Calculated properties

[hybrid DFT (HSE06)] LiLuNiSn (space group F-43m), neutral Li vacancy, 32-atom cell: computed largest eigenvalue gap in the neighborhood of the Fermi level = 0.395 eV, computed HOMO-LUMO gap = 0.000 eV